{"compound": "amorphous La2Hf2O7", "system": "reaction Hf-O + H2O → Hf-OH + H-O of one molecule with one Hf-O bond, at one 2.03 Å bond picked for a low transition state, with the attacked Hf bonded to 6 O, and the leaving O to 1 Hf and 3 La at angles of 87°, 95° and 96° to the bond, in the product", "method": "r2SCAN+rVV10", "remark": "a learned potential made the glass; other bonds change too; the molecule falls apart with no barrier; the attacked bond doesn't fully break", "Hf···O separation of the attacked centre and the leaving atom [Å]": 2.35, "Hf···O separation of the attacked centre and the guest molecule's O [Å]": 2.25, "separation between the incoming molecule's O and the transferred H [Å]": 1.91, "distance between the leaving O and the transferred H [Å]": 0.97}